At the r2SCAN+rVV10 level, HMnO₄Sn (Cc) shows a heat of formation of -1.80 eV per atom.
At the r2SCAN+rVV10 level, CsHf₂LuO₆ (P1̄) shows a theoretical electronic band gap of 5.00 eV.
According to r2SCAN+rVV10, As₄Ba₂Li₃ (Ibam) has a mean atomic volume of 23.9 Å³/atom.
At the r2SCAN+rVV10 level, Br₂Cl₃CuRb (C2/c) shows a mass per unit volume of 3.47 g/cm3, an E_compound − E_competing phases of 69 meV atom⁻¹ and an E_coh per atom of 2.66 eV per atom.
At the PBE level, Ga₂Ge₄Mn₆Ti (P6/mmm) shows a heat of formation of -0.20 eV per atom.
According to r2SCAN, GeSb₄Sr₄ (P4̄3n) has a heat of formation of -1.02 eV per atom.
At the PBE level, Be₂Ir (P6̄2m) shows a mean atomic volume of 10.9 Å³/atom.
According to PBE, K2NiPtF6 (Fm-3m) has a theoretical minimum direct band gap of 1.15 eV.
At the r2SCAN level, Ca₂MnO₆Os (P2₁/c) shows a mean atomic volume of 11.2 Å³/atom.
According to r2SCAN+U, Ba₃Mn₂MoO₉ (R3m) has a mass per unit volume of 5.89 g/cm3 and an E_compound − E_competing phases of 45 meV atom⁻¹.
At the PBE level, Li₂N₂Zr (P3̄m1) shows a mass per unit volume of 4.32 g/cm3, an E_compound − E_competing phases of -155 meV atom⁻¹ and an E_coh per atom of 5.13 eV per atom.
According to r2SCAN, OV₂Zn₄ (P3̄m1) has a maximum local magnetic moment of 1.55 μB, a magnetization of 0.00 T, an unsigned degree of spin polarisation at E_F of 0.0 % and a ferromagnetic stabilization energy relative to the lowest competing magnetic order of -170.8 meV per magnetic atom.